Calculated properties

[DFT (r2SCAN)] Mn₂Co₂GeSi (Pmc2₁): ΔHf = -0.34 eV per atom
[hybrid DFT (HSE06)] beta-Mg₃As₂: ΔHf = -0.72 eV per atom [expt.: Mg3As2 (cubic, Ia-3): formation enthalpy = -421 kJ/mol]